First-principles data

r2SCAN gives monoclinic gallium(III) sulfide a Ga–neighbour distance averaged over the 4 closest atoms of 2.293 Å. r2SCAN predicts that Ga4AlSb3Se3 (Pmm2) has a Ga–neighbour distance averaged over the 4 closest atoms of 2.551 Å. PBEsol gives GaKSe2 (C2/c) a Ga–neighbour distance averaged over the 4 closest atoms of 2.437 Å. r2SCAN gives InAlGaP3 (Cm) a Ga–neighbour distance averaged over the 4 closest atoms of 2.447 Å and an Al–neighbour distance averaged over the 4 closest atoms of 2.445 Å.